bare TiN(100) surface relative to an amorphous Si3N4 surface with NH2 and NH densities of 4.3 and 4.3 nm⁻², initial uptake of tricarbonyl(trimethylenemethane)ruthenium after the inhibitor butanal (100 Pa; a layer with a one-molecule gap in each cell wherever it stays), partial pressure of the precursor: 10 Pa by transition-state theory on r2SCAN+rVV10 (no better than guessing on published processes) (remark: this method missed its lab check on sticking probabilities; first steps on ideal surfaces, not a film's selectivity; one patch of a glass that a learned potential made; the limits are for a further step that takes 1 s or no time; the slab has a lower form; this approach missed its lab check on selectivity; uptake on TiN(100) is rough) → lower limit of log10 of the uptake rate on TiN(100) over that on Si3N4 (150 °C) -17.8, lower limit of log10 of the uptake rate on TiN(100) over that on Si3N4 (250 °C) -14.8, lower limit of log10 of the uptake rate on TiN(100) over that on Si3N4 (350 °C) -12.7, upper limit of log10 of the uptake rate on TiN(100) over that on Si3N4 (150 °C) -13.8, upper limit of log10 of the uptake rate on TiN(100) over that on Si3N4 (250 °C) -9.7, upper limit of log10 of the uptake rate on TiN(100) over that on Si3N4 (350 °C) -8.5